## magnesium on the Sc sublattice at the Σ5 (310)[001] symmetric tilt grain boundary in L1₂-ordered Al₃Sc, solute coverage of 0.95 nm⁻²
r2SCAN results
minimum Mg-Al distance: 2.93 Å
minimum Mg-Sc distance: 3.29 Å
normal expansion relative to the clean grain boundary: -0.03 Å